When CuIrGa₂ [Fm3̄m] (on the lattice of LiIrGa2) is calculated with DFT-LDA, the density of electronic states g(E) within roughly 0.2 eV on either side of the Fermi level is 0.395 states/eV per atom and the avg. Fermi velocity v_F is 7.900 10⁵ m/s. We ran r2SCAN meta-GGA on TiPt₅P [P4/mmm] (on the lattice of ScPt5P) and found that its density of electronic states g(E) within roughly 0.2 eV on either side of the Fermi level is 0.575 states/eV per atom.